Calculated properties

PbCrF4 (C2/m) / DFT-PBEsol / minimum optical phonon frequency ω_min at the Γ point (imaginary modes negative): 85.18 cm^-1
Zr2HfRh3 (Immm) / PET-OMat-S (machine-learned potential) / minimum optical phonon frequency ω_min at the Γ point (imaginary modes negative): 85.19 cm^-1